Calculated properties

Q: What does PET-OMat-S (machine-learned potential) give for TiScLa2 (#25)?
A: The bulk modulus is 34 GPa.

Task: estimate the LDA result for PtNiGeSi (Pm) (at 2.5 GPa).
Answer: volume 14 Å³ per atom